First-principles data

ScAu2Al [Fm-3m] / DFT-LDA / bulk elastic modulus 142 GPa
CsNbSBr4 [C2, No. 5] / HSE06 hybrid DFT (remark: relaxed again to a b axis 9% longer than its try's) / ω of the strongest Raman line (ω > 50 cm⁻¹, HSE06) 551 cm^-1 / Raman scattering efficiency of the strongest peak above 50 cm⁻¹ (HSE06) 286.2 10⁻⁹ per cm and steradian / HSE06-calculated total Raman efficiency S_tot for shifts above 50 cm⁻¹ without LO lines 1088.6 10⁻⁹ per cm and steradian / integrated intensity of the strongest Raman mode normalized to the total spectral area, calculated with HSE06 26 % / ω_max(Γ) in HSE06 without LO-TO splitting 551 cm^-1